crystal  system  functional  remark  result
gas-phase reaction Al(CH3CH(CH3)O)(CH3)2 + SiH3OSiOSiH3 → Al(Si(CH3)(OSiH3)2)(CH3CH(CH3)O)(CH3)  second reactant: a molecular model of a twofold Si, which is a silylene; surface modeled: silica  PW6B95-D3(BJ)//ωB97X-D3(BJ)  not checked against measurements  enthalpic barrier at 298 K from infinitely separated reactants along the singlet reaction path -35.1 kJ/mol
Zn-Ti co-doped h-BN-like AlN (4.17% Zn, 4.17% Ti of cation sites), constrained to be planar  stress-free, one quasi-random Al44Zn2Ti2N48 cell  r2SCAN+rVV10  -  volume per cation site 19.66 Å3; lattice constant ratio (c/a) 1.261
pristine W(110)  MoO2Cl2 adsorbed on a full inhibitor layer of bis(dimethylamino)dimethylsilane (bound by SiMe2(NMe2)2 → SiC4H12N* + C2H6N*; 1.3 per nm²), less one molecule per cell,, 1.48 nm² cell  r2SCAN+rVV10  -  nearest-neighbour distance from the molecule's O to surface W 1.95 angstrom; nearest-neighbour distance from the molecule's Mo to surface W 2.55 angstrom; height of the precursor's Mo relative to the undisturbed layer's topmost non-H atom -1.4 angstrom; sum of the Bader net atomic charges over the adsorbed molecule -1.92 e
bare Co(0001) surface  surface Co atom (bonded to 9 Co, and to C of the adsorbate; level with the adsorbate-free surface's top heavy atom; one of 3 alike) beside the adsorbed product of the step SiMe3* → SiMe2* + Me* (earlier: SiMe3(NMe2) dissociates at its bond to NMe2), coverage 1.19 per nm²  RPBE ΔSCF on r2SCAN+rVV10 geometries  its lab check passed, but had no case like this; the product may have lower forms; about the mean of a spin-split line  Co 2p3/2 relative binding energy (substrate line set to zero) -0.14 eV